Compound & Symmetry & Case & Method & Result & expt. \\
\hline
tetragonal Al7Ag & P4/mmm & - & r²SCAN & lattice constant a 4.006 Å; lattice constant c 8.032 Å; density 3.822 g/cm³; mean distance to the nearest neighbour 2.832 Å & - \\
orthorhombic Al2GaB2N5 & Imm2 & external pressure of 8 GPa & r²SCAN & lattice constant a 2.842 Å; lattice constant b 14.13 Å; lattice constant c 4.175 Å; density 4.266 g/cm³; mean distance to the nearest neighbour 1.677 Å; shortest distance from N to its first shell of neighbours 1.568 Å & - \\
tetragonal AlNi2Zr2Sb & I-42d & - & HSE & lattice constant a 6.002 Å; lattice constant c 12.01 Å; density 6.887 g/cm³; mean distance to the nearest neighbour 2.564 Å & - \\
tetragonal Ga3CoTi2 & P4/mmm & - & r²SCAN & lattice constant a 2.842 Å; lattice constant c 10.55 Å; density 7.087 g/cm³; mean distance to the nearest neighbour 2.619 Å; mean distance from Ga to its 4 nearest neighbours 2.578 Å & - \\
TlInCd2F4Cl2 & I4mm & at 2 GPa & r²SCAN & lattice constant a 6.209 Å; lattice constant c 10.51 Å; density 5.665 g/cm³; mean distance to the nearest neighbour 2.388 Å; shortest distance from Cd to its first shell of neighbours 2.219 Å; longest distance from Cd to its first shell of neighbours 2.505 Å & - \\
TaW2MoP4 & Pmm2 & - & r²SCAN & lattice constant a 3.248 Å; lattice constant b 6.443 Å; lattice constant c 5.641 Å; density 10.81 g/cm³; mean distance to the nearest neighbour 2.464 Å & - \\
tetragonal HgCd2MgTe4 & P-42m & external pressure of 2 GPa & HSE & lattice constant a 6.432 Å; lattice constant c 6.452 Å; density 5.974 g/cm³; mean distance to the nearest neighbour 2.771 Å; shortest distance from Mg to its first shell of neighbours 2.754 Å; longest distance from Mg to its first shell of neighbours 2.754 Å & - \\
rhombohedral AlInN2 & R3m & - & r²SCAN & lattice constant a 3.302 Å; lattice constant c 16.43 Å; density 5.455 g/cm³; mean distance to the nearest neighbour 1.949 Å; shortest distance from N to its first shell of neighbours 1.854 Å; longest distance from N to its first shell of neighbours 2.181 Å & - \\
chalcopyrite InCuSe2 & I-42d & - & r²SCAN & lattice constant a 5.803 Å; lattice constant c 11.67 Å; density 5.683 g/cm³; mean distance to the nearest neighbour 2.472 Å; shortest distance from In to its first shell of neighbours 2.621 Å; longest distance from In to its first shell of neighbours 2.621 Å & a = 5.8, c = 11.5 Å (chalcopyrite), density = 5.77 g/cm³ (chalcopyrite) \\
monoclinic GaTa & P21/m & - & r²SCAN & lattice constant a 3.502 Å; lattice constant b 3.735 Å; lattice constant c 5.247 Å; density 12.87 g/cm³; mean distance to the nearest neighbour 2.517 Å; mean distance from Ta to its 11 nearest neighbours 2.885 Å & - \\
K2MgBrClI2 & Immm & - & r²SCAN & lattice constant a 4.979 Å; lattice constant b 5.330 Å; lattice constant c 17.86 Å; density 3.304 g/cm³; mean distance to the nearest neighbour 2.919 Å & - \\
tetragonal IrRu2Hf3 & P4/mmm & - & r²SCAN & lattice constant a 3.268 Å; lattice constant c 9.572 Å; density 15.11 g/cm³; mean distance to the nearest neighbour 2.806 Å & - \\
hexagonal Mn3Ge & - & (0001) plane strained biaxially by +2.4% & r²SCAN & lattice constant a 5.584 Å; lattice constant c 4.360 Å; density 6.699 g/cm³; mean distance to the nearest neighbour 2.699 Å; shortest distance from Mn to its first shell of neighbours 2.699 Å; longest distance from Mn to its first shell of neighbours 2.827 Å & unstrained Mn3Ge (hexagonal DO19, P63/mmc): a = 5.36, c = 4.32 Å \\
Zr4SnGe & Imma & - & r²SCAN & lattice constant a 5.720 Å; lattice constant b 5.744 Å; lattice constant c 15.79 Å; density 7.121 g/cm³; mean distance to the nearest neighbour 2.862 Å & - \\
FePt2Ni & P4/mmm & - & r²SCAN & lattice constant a 3.856 Å; lattice constant c 3.638 Å; density 15.49 g/cm³; mean distance to the nearest neighbour 2.651 Å & a = 3.871, c = 3.635 Å (ferronickelplatinum), density = 15.39 g/cm³ (ferronickelplatinum, calculated from X-ray cell) \\
AgHg2GaTe4 & I-42m & +2.4% biaxial strain in the (001) plane & r²SCAN & lattice constant a 6.618 Å; lattice constant c 12.23 Å; density 6.750 g/cm³; mean distance to the nearest neighbour 2.726 Å; shortest distance from Te to its first shell of neighbours 2.654 Å; longest distance from Te to its first shell of neighbours 2.853 Å & - \\
tetragonal Zn2NiRh & P4/mmm & - & r²SCAN & lattice constant a 4.076 Å; lattice constant c 3.013 Å; density 9.700 g/cm³; mean distance to the nearest neighbour 2.534 Å & - \\
tetragonal Bi2Na2O2SSe & P4mm & uniaxial strain ε = +1.5% along [001] & r²SCAN & lattice constant a 4.025 Å; lattice constant c 9.536 Å; density 6.523 g/cm³; mean distance to the nearest neighbour 2.541 Å; shortest distance from Na to its first shell of neighbours 2.704 Å; longest distance from Na to its first shell of neighbours 2.846 Å & - \\
Zn4S3Te & R3m & - & HSE & lattice constant a 3.965 Å; lattice constant c 38.92 Å; density 4.563 g/cm³; mean distance to the nearest neighbour 2.378 Å; shortest distance from S to its first shell of neighbours 2.328 Å; longest distance from S to its first shell of neighbours 2.399 Å & - \\
cubic AlBeB & F-43m & - & r²SCAN & lattice constant a 4.950 Å; density 2.564 g/cm³; mean distance to the nearest neighbour 2.143 Å & a = 4.93 Å (MgAgAs type) \\
monoclinic Ga3AlGeO8 & Cm & - & r²SCAN & lattice constant a 12.06 Å; lattice constant b 2.973 Å; lattice constant c 9.345 Å; density 5.288 g/cm³; mean distance to the nearest neighbour 1.845 Å; β of the conventional cell 125.1 ° & - \\
BaAl2O4 & Ama2 & - & r²SCAN & lattice constant a 8.808 Å; lattice constant b 9.124 Å; lattice constant c 5.172 Å; density 4.080 g/cm³; mean distance to the nearest neighbour 1.893 Å; shortest distance from O to its first shell of neighbours 1.748 Å & BaAl2O4 (P63): density = 3.99 g/cm³ \\
tetragonal Pb2SeTe & P4/nmm & (001) plane strained biaxially by +0.8% & HSE & lattice constant a 4.532 Å; lattice constant c 12.68 Å; density 7.918 g/cm³; mean distance to the nearest neighbour 3.099 Å; shortest distance from Te to its first shell of neighbours 3.206 Å; longest distance from Te to its first shell of neighbours 3.304 Å & - \\
orthorhombic B3N2P & Imm2 & - & r²SCAN & lattice constant a 2.788 Å; lattice constant b 8.422 Å; lattice constant c 3.948 Å; density 3.276 g/cm³; mean distance to the nearest neighbour 1.643 Å; shortest distance from B to its first shell of neighbours 1.596 Å & - \\
trigonal Zn2Co2Ge & P-3m1 & uniaxial strain ε = -1.6% along [11-20] & r²SCAN & lattice constant a 3.945 Å; lattice constant c 4.956 Å; density 8.086 g/cm³; mean distance to the nearest neighbour 2.390 Å; shortest distance from Co to its first shell of neighbours 2.332 Å; longest distance from Co to its first shell of neighbours 2.604 Å & - \\
orthorhombic Ca2SrSSe2 & Immm & (001) plane strained biaxially by -2.4% & r²SCAN & lattice constant a 4.118 Å; lattice constant b 5.829 Å; lattice constant c 12.87 Å; density 3.846 g/cm³; mean distance to the nearest neighbour 2.918 Å; shortest distance from S to its first shell of neighbours 2.915 Å & - \\
2H-WSe2 & P63/mmc & - & r2SCAN+D3(BJ) & lattice constant a 3.297 Å; lattice constant c 13.08 Å; density 9.219 g/cm³; mean distance to the nearest neighbour 2.528 Å; shortest distance from W to another atom 2.528 Å & a = 3.3 Å, density = 9.2 g/cm³ \\
monoclinic Sn3SiGe4 & Cm & uniaxial strain ε = +3% along [001] & r²SCAN & lattice constant a 14.07 Å; lattice constant b 4.184 Å; lattice constant c 7.567 Å; density 5.104 g/cm³; mean distance to the nearest neighbour 2.546 Å; shortest distance from Ge to its first shell of neighbours 2.474 Å & - \\
trigonal ScYRb2S4 & P-3m1 & - & r²SCAN & lattice constant a 3.958 Å; lattice constant c 15.24 Å; density 3.477 g/cm³; mean distance to the nearest neighbour 2.848 Å & - \\
delafossite YCuO2 & R-3m & -2% biaxial strain in the (11-20) plane & r²SCAN & lattice constant a 3.496 Å; lattice constant c 16.66 Å; density 5.115 g/cm³; mean distance to the nearest neighbour 1.901 Å; shortest distance from Y to its first shell of neighbours 2.248 Å; longest distance from Y to its first shell of neighbours 2.275 Å & unstrained YCuO2 (delafossite, R-3m): a = 3.533, c = 17.136 Å \\
rhombohedral GeSi8C & R3m & - & r²SCAN & lattice constant a 3.728 Å; lattice constant c 45.93 Å; density 2.787 g/cm³; mean distance to the nearest neighbour 2.225 Å; shortest distance from C to its first shell of neighbours 1.912 Å; longest distance from C to its first shell of neighbours 1.912 Å & - \\
cubic CaSrBaSeO6 & F-43m & - & HSE & lattice constant a 8.104 Å; density 5.490 g/cm³; mean distance to the nearest neighbour 2.057 Å & - \\